Computed values

cubic TiSrO3 | r²SCAN, harmonic | frequency of the highest optical mode at Γ with LO–TO splitting: 773 cm⁻¹
rocksalt PbSe (space group Fm-3m, #225) | r²SCAN0 | frequency of the highest optical mode at Γ with LO–TO splitting: 156 cm⁻¹ | ωLO(Γ): 156 cm⁻¹; vs experimental value: zone-centre LO phonon = 133 cm⁻¹ (NaCl type, 300 K)
rocksalt AgF (space group Fm-3m, #225) | BLYP (remark: the same as without the splitting, since it is a metal in BLYP) | frequency of the highest optical mode at Γ with LO–TO splitting: 141 cm⁻¹; vs experimental value: zone-centre LO phonon = 9.6 THz (NaCl structure)
KI (space group Fm-3m) | DFT-PBEsol | frequency of the highest optical mode at Γ with LO–TO splitting: 135 cm⁻¹ | ωLO(Γ): 135 cm⁻¹; vs experimental value: zone-centre LO phonon = 139 cm⁻¹ (rock-salt, single crystal, from assignment of second-order Raman spectra)
zircon-type VLuO4 | B3LYP | frequency of the highest optical mode at Γ with LO–TO splitting: 970 cm⁻¹
periclase (MgO) | revPBE+D3 | frequency of the highest optical mode at Γ with LO–TO splitting: 713 cm⁻¹ | ωLO(Γ): 713 cm⁻¹; vs experimental value: zone-centre LO phonon = 720 cm⁻¹ (B1 (NaCl), periclase, approximate value, IR reflectance)
AlTi3C2 MAX phase | optB86b-vdW (remark: the same as without the splitting, since it is a metal in optB86b-vdW) | frequency of the highest optical mode at Γ with LO–TO splitting: 665 cm⁻¹
B1 AgBr | PBE0 | frequency of the highest optical mode at Γ with LO–TO splitting: 124 cm⁻¹ | ωLO(Γ): 124 cm⁻¹; vs experimental value: zone-centre LO phonon = 138 cm⁻¹ (NaCl type)
AlTa2C MAX phase | B3LYP (remark: the same as without the splitting, since it is a metal in B3LYP) | frequency of the highest optical mode at Γ with LO–TO splitting: 653 cm⁻¹
Mg2Si (space group Fm-3m, #225) | r²SCAN, harmonic | frequency of the highest optical mode at Γ with LO–TO splitting: 354 cm⁻¹; vs experimental value: zone-centre LO phonon = 350 cm⁻¹ (300 K, free-carrier Drude term subtracted, dispersive Fourier reflection spectroscopy)
MAX-phase V2GeC | MS2 (remark: the same as without the splitting, since it is a metal in MS2) | frequency of the highest optical mode at Γ with LO–TO splitting: 679 cm⁻¹
spinel Ti2LiO4 (space group Fd-3m, #227) | DFT (LDA) (remark: the same as without the splitting, since it is a metal in LDA) | frequency of the highest optical mode at Γ with LO–TO splitting: 640 cm⁻¹